Crystal; Symmetry; Case; Method; Remark; Result
Si–Si bond rupture in aqueous medium with HF₂⁻ as the etching species (silicon represented by the cluster SiH₂(OH)–SiF₃); -; explicit solvation by 3 further H2O, 1 mol dm⁻³ etchant, by an associative mechanism; ωB97M-V/SMD//B3LYP-D4; this method missed its lab check; "G(reactant complex) − G(separated reactants) at 25 °C 3.2 kJ mol⁻¹; Gibbs energy of activation Δ‡G for TS1 measured from the isolated reactants (formation of the Si-F bond, 25 °C) 22.1 kJ mol⁻¹; free energy of intermediate 1 (adduct) at 25 °C with respect to the separated reactants -0.9 kJ mol⁻¹; free energy of the second transition state (Si–Si bond breaking) with respect to the isolated reactants at 25 °C 6.5 kJ mol⁻¹; G_rel of intermediate 2 after bond scission and attachment of a new group to the center (25 °C, reference: separated reactants) -6.6 kJ mol⁻¹; G_rel of TS3 (Si–F formation + H transfer, 25 °C, zero at isolated reactants) 7.4 kJ mol⁻¹"
monoclinic ZrO₂; P2₁/c; Hᵢ-Oᵢ, charge +1, at a 3-fold site of O, C1 symmetry, local vibrational mode: the 2nd highest of 3, shared by the defect's O and H; r2SCAN; its lab check passed, but had no case like this; "mode frequency (harmonic) 901 cm⁻¹; harmonic wavenumber with deuterium substituted for the hydrogen atom of the defect 900 cm⁻¹; harmonic wavenumber after ¹⁶O → ¹⁸O isotopic substitution of the defect's oxygen 875 cm⁻¹; harmonic vibrational frequency with one ¹⁶O atom 1.48 Å from the defect's O replaced by ¹⁸O 875 cm⁻¹"
Ta on Mo's site beside an adatom of H in free-standing monolayer 2H-MoTe2; -; -; HSE06; a charge is only barely stable; "q at E_F = E_VBM + E_g/2 0.00 e; most positive stable charge state 0.00 e; lower end of the range of stable charges -1 e"
gas-phase reaction InCl2(NEt2) → InCl(NEt2) + Cl; -; -; a collision-limit estimate on r2SCAN-D4//PBE0-D3(BJ); not checked against measurements; "log10 k_∞ (s⁻¹), upper bound, 200 °C -21.2; log10 k_∞ (s⁻¹), upper bound, 300 °C -14.5; log10 k_∞ (s⁻¹), upper bound, 400 °C -9.8"